Simulation summary

| compound | space group | case | functional | remark | result |
|---|---|---|---|---|---|
| gallium nitride | - | Al_Ga-F_i pair, most stable configuration of each charge state | HSE | not checked against measurements | E_f(strained) − E_f(unstrained) for q = -1 at E_F = E_VBM, hydrostatic ΔV/V_0 = -1.5% 117 meV; E_f(strained) − E_f(unstrained) for q = -1 at E_F = E_VBM, hydrostatic ΔV/V_0 = +1.5% -114 meV; formation energy at -2% (001) biaxial strain relative to the unstrained crystal, charge state -1, Fermi level at the valence band maximum 155 meV; formation energy at +2% (001) biaxial strain relative to the unstrained crystal, charge state -1, Fermi level at the valence band maximum -298 meV; strain-induced shift in formation energy for the lowest-energy defect orientation, uniaxial stress along [100], -1% strain, q = -1, E_F = E_VBM -16 meV; strain-induced shift in formation energy for the lowest-energy defect orientation, uniaxial stress along [100], +1% strain, q = -1, E_F = E_VBM -73 meV |
| o-hafnium oxide | No. 29 | Ti_Hf-O_i pair, most stable configuration of each charge state | HSE | not checked against measurements | E_f(strained) − E_f(unstrained) for q = +2 at E_F = E_VBM, hydrostatic ΔV/V_0 = -1.5% 54 meV; E_f(strained) − E_f(unstrained) for q = +2 at E_F = E_VBM, hydrostatic ΔV/V_0 = +1.5% -73 meV; formation energy at -2% (001) biaxial strain relative to the unstrained crystal, charge state +2, Fermi level at the valence band maximum 121 meV; formation energy at +2% (001) biaxial strain relative to the unstrained crystal, charge state +2, Fermi level at the valence band maximum -188 meV; formation energy change ΔE_form at the VBM for defect charge +2 (uniaxial stress ∥ [100], -1% strain) 60 meV; formation energy change ΔE_form at the VBM for defect charge +2 (uniaxial stress ∥ [100], +1% strain) -69 meV |
| α-alumina | No. 167 | Rh_Al, most stable configuration of each charge state | HSE | the supercell may bias an open shell's anisotropy; not checked against measurements | E_f(strained) − E_f(unstrained) for q = +1 at E_F = E_VBM, hydrostatic ΔV/V_0 = -1.5% 130 meV; E_f(strained) − E_f(unstrained) for q = +1 at E_F = E_VBM, hydrostatic ΔV/V_0 = +1.5% -124 meV; formation energy at -2% (001) biaxial strain relative to the unstrained crystal, charge state +1, Fermi level at the valence band maximum 324 meV; formation energy at +2% (001) biaxial strain relative to the unstrained crystal, charge state +1, Fermi level at the valence band maximum -111 meV; strain-induced shift in formation energy for the lowest-energy defect orientation, uniaxial stress along [100], -1% strain, q = +1, E_F = E_VBM 54 meV; strain-induced shift in formation energy for the lowest-energy defect orientation, uniaxial stress along [100], +1% strain, q = +1, E_F = E_VBM -27 meV |
| β-gallium oxide | No. 12 | Rh_Ga, most stable configuration of each charge state | HSE | not checked against measurements | formation energy relative to the unstrained crystal at -1.5% hydrostatic volume strain, defect charge 0 36 meV; formation energy relative to the unstrained crystal at +1.5% hydrostatic volume strain, defect charge 0 -34 meV; change in defect formation energy at -2% biaxial strain in the (001) plane for charge state 0 76 meV; change in defect formation energy at +2% biaxial strain in the (001) plane for charge state 0 -85 meV; ΔE_f (q = 0) at -1% strain under uniaxial stress along [100] 8 meV; ΔE_f (q = 0) at +1% strain under uniaxial stress along [100] -7 meV |
| silicon | - | N_Si-C_i pair, most stable configuration of each charge state | HSE | - | formation energy relative to the unstrained crystal at -1.5% hydrostatic volume strain, defect charge 0 -194 meV; formation energy relative to the unstrained crystal at +1.5% hydrostatic volume strain, defect charge 0 186 meV; change in defect formation energy at -2% biaxial strain in the (001) plane, most favorable orientation, charge state 0 -723 meV; change in defect formation energy at +2% biaxial strain in the (001) plane, most favorable orientation, charge state 0 112 meV; change in defect formation energy at -1% strain under uniaxial stress along [110] for charge state 0, most favorable orientation -232 meV; change in defect formation energy at +1% strain under uniaxial stress along [110] for charge state 0, most favorable orientation 12 meV |
| aluminum nitride | - | Fe_Al, most stable configuration of each charge state | HSE | not checked against measurements | formation energy relative to the unstrained crystal at -1.5% hydrostatic volume strain, defect charge 0 55 meV; formation energy relative to the unstrained crystal at +1.5% hydrostatic volume strain, defect charge 0 -53 meV; change in defect formation energy at -2% biaxial strain in the (001) plane for charge state 0 102 meV; change in defect formation energy at +2% biaxial strain in the (001) plane for charge state 0 -117 meV; ΔE_f (q = 0) at -1% strain under uniaxial stress along [100] 18 meV; ΔE_f (q = 0) at +1% strain under uniaxial stress along [100] -21 meV |
| C | Fd-3m | Al on C's site next to B on C's site, in its lowest form at each charge | HSE | - | E_f(strained) − E_f(unstrained) for q = +1 at E_F = E_VBM, hydrostatic ΔV/V_0 = -1.5% 459 meV; E_f(strained) − E_f(unstrained) for q = +1 at E_F = E_VBM, hydrostatic ΔV/V_0 = +1.5% -454 meV; E_f(ε) − E_f(0) for charge state q = +1 with E_F at the VBM, biaxial strain ε = -2% in the (001) plane, most favorable orientation 1049 meV |
| 3C-SiC | F-43m | N on C's site next to a vacancy of C, in its lowest form at each charge | HSE | not checked against measurements | E_f(strained) − E_f(unstrained) for q = +1 at E_F = E_VBM, hydrostatic ΔV/V_0 = -1.5% -120 meV; E_f(strained) − E_f(unstrained) for q = +1 at E_F = E_VBM, hydrostatic ΔV/V_0 = +1.5% 106 meV; E_f(ε) − E_f(0) for charge state q = +1 with E_F at the VBM, biaxial strain ε = -2% in the (001) plane, most favorable orientation -711 meV; E_f(ε) − E_f(0) for charge state q = +1 with E_F at the VBM, biaxial strain ε = +2% in the (001) plane, most favorable orientation 78 meV; strain-induced shift in formation energy for the lowest-energy defect orientation, uniaxial stress along [110], -1% strain, q = +1, E_F = E_VBM -136 meV; strain-induced shift in formation energy for the lowest-energy defect orientation, uniaxial stress along [110], +1% strain, q = +1, E_F = E_VBM 2 meV |
| germanium | - | Cr_i, most stable configuration of each charge state | HSE | - | E_f(strained) − E_f(unstrained) for q = +1 at E_F = E_VBM, hydrostatic ΔV/V_0 = -1.5% 93 meV; E_f(strained) − E_f(unstrained) for q = +1 at E_F = E_VBM, hydrostatic ΔV/V_0 = +1.5% -89 meV; formation energy at -2% (001) biaxial strain relative to the unstrained crystal, charge state +1, Fermi level at the valence band maximum 260 meV; formation energy at +2% (001) biaxial strain relative to the unstrained crystal, charge state +1, Fermi level at the valence band maximum 21 meV; formation energy change ΔE_form at the VBM for defect charge +1 (uniaxial stress ∥ [110], -1% strain) 106 meV; formation energy change ΔE_form at the VBM for defect charge +1 (uniaxial stress ∥ [110], +1% strain) 4 meV |
| ordered Hf0.5Zr0.5O2 | No. 7 | Sb_Hf, alloy with ordered site occupancies, energetically preferred defect structure taken separately for each charge | HSE | not checked against measurements | E_f(strained) − E_f(unstrained) for q = +1 at E_F = E_VBM, hydrostatic ΔV/V_0 = -1.5% 14 meV; E_f(strained) − E_f(unstrained) for q = +1 at E_F = E_VBM, hydrostatic ΔV/V_0 = +1.5% -52 meV; formation energy at -2% (001) biaxial strain relative to the unstrained crystal, charge state +1, Fermi level at the valence band maximum 8 meV; formation energy at +2% (001) biaxial strain relative to the unstrained crystal, charge state +1, Fermi level at the valence band maximum -191 meV; formation energy change ΔE_form at the VBM for defect charge +1 (uniaxial stress ∥ [100], -1% strain) 71 meV; formation energy change ΔE_form at the VBM for defect charge +1 (uniaxial stress ∥ [100], +1% strain) -89 meV |
| beta-silicon nitride | - | O_N-V_Si pair, most stable configuration of each charge state | HSE | not checked against measurements | E_f(strained) − E_f(unstrained) for q = -3 at E_F = E_VBM, hydrostatic ΔV/V_0 = -1.5% 86 meV; E_f(strained) − E_f(unstrained) for q = -3 at E_F = E_VBM, hydrostatic ΔV/V_0 = +1.5% -115 meV; formation energy at -2% (001) biaxial strain relative to the unstrained crystal, charge state -3, Fermi level at the valence band maximum -43 meV; formation energy at +2% (001) biaxial strain relative to the unstrained crystal, charge state -3, Fermi level at the valence band maximum -218 meV; strain-induced shift in formation energy for the lowest-energy defect orientation, uniaxial stress along [100], -1% strain, q = -3, E_F = E_VBM -60 meV; strain-induced shift in formation energy for the lowest-energy defect orientation, uniaxial stress along [100], +1% strain, q = -3, E_F = E_VBM -90 meV |
| L12 scandium trialuminide | No. 221 | Al_Sc | GGA-PBEsol | not checked against measurements | formation energy relative to the unstrained crystal at -1.5% hydrostatic volume strain 6 meV; formation energy relative to the unstrained crystal at +1.5% hydrostatic volume strain -8 meV; change in defect formation energy at -2% biaxial strain in the (001) plane -1 meV; change in defect formation energy at +2% biaxial strain in the (001) plane -25 meV; ΔE^f (σ ∥ [100], ε = -1%) 1 meV; ΔE^f (σ ∥ [100], ε = +1%) -4 meV |